Computed values

r2SCAN+rVV10 predicts that Rh2MgSi (001) (Cmcm) (slab thickness = 14.0 Å) has an electronic density of states near the Fermi level (within about 0.2 eV) of 0.457 states/eV per atom. DFT-HSE06 gives a (110) film of TiNiCuAl (about 8 Å thick, with Ir for the outermost Al) an electronic density of states near the Fermi level (within about 0.2 eV) of 0.528 states/eV per atom. sX-LDA gives PbAgPr (P63mc) (remark: not the ground state) an electronic density of states near the Fermi level (within about 0.2 eV) of 0.157 states/eV per atom, a spin polarization around the Fermi energy of 39.25 % and a maximum local spin moment of 1.936 μ_B. DFT-PBEsol predicts that a (11-20) film of PbYbLi (≈10 Å thick, Li → Ag substitution at the outermost Li sites) (remark: doubtful) has an electronic density of states near the Fermi level (within about 0.2 eV) of 3.514 states/eV per atom.